Formula; Space group; Functional; Result
Al1 Ga4 Zn1; C2/c; r²SCAN; "mean Zn Bader volume 15.5 Å3; mean Ga Bader volume 19.2 Å3; mean Al Bader volume 12.9 Å3"
Ca1 F6 Na1 Rb2; Fm-3m; r²SCAN; "closest Ca–F contact distance 2.21 Å; closest Na–F contact distance 2.22 Å; closest Rb–F contact distance 3.13 Å"
Mo3 O12 Y2; Pba2; r²SCAN; "4d orbital population per Y atom (occupied states) 1.1; occupied Y 4d band center relative to the valence band maximum -2.78 eV; 4d orbital population per Mo atom (occupied states) 3.4; occupied Mo 4d band center relative to the valence band maximum -3.60 eV; 2p orbital population per O atom (occupied states) 4.8; occupied O 2p band center relative to the valence band maximum -1.90 eV"
Sc7AsS5; Cmcm; HSE06; max abs(m) in Sc atomic spheres 0.11 μB